When TaSbS<sub>5</sub> (No. 107) is calculated with DFT (PBE), the mass density is 3.174 g/cc, the avg. NN distance r<sub>NN</sub> is 2.359 Å, the lattice parameter a is 6.721 Å, the lattice parameter c is 10.72 Å and the mean bond length between the Sb site and its 5 nearest neighbours is 2.636 Å.

When K<sub>3</sub>Bi<sub>2</sub> (No. 15) is calculated with DFT (PBEsol), the mass density is 4.465 g/cc, the avg. NN distance r<sub>NN</sub> is 3.341 Å, the lattice parameter a is 9.237 Å, the unit cell dimension b is 9.669 Å, the lattice parameter c is 9.211 Å and the β (conventional cell) is 104.5 degrees.

When TbAg2Ga (Fm-3m) (uniaxially strained by -0.8% along [001]) is calculated with DFT (PBEsol), the mass density is 9.649 g/cc, the avg. NN distance r<sub>NN</sub> is 2.918 Å, the distance from gallium to the closest atom in its first coordination shell is 2.918 Å, the distance from gallium to the furthest atom in its first coordination sphere is 2.918 Å and the mean transverse strain ε<sub>trans</sub> is 0.363 %.

In experiments on unstrained NiO (Fm-3m), the density is 6.69 g/cm³ (293 K). We ran rev-vdW-DF2 on NiO (Fm-3m) (+1.5% biaxial strain in the (001) plane) (remark: not the ground state) and found that its mass density is 6.822 g/cc, its avg. NN distance r<sub>NN</sub> is 2.047 Å, its distance from nickel to the closest atom in its first coordination shell is 2.047 Å, its distance from nickel to the furthest atom in its first coordination sphere is 2.107 Å and its relative change in the (001) interplanar spacing is -1.393 %.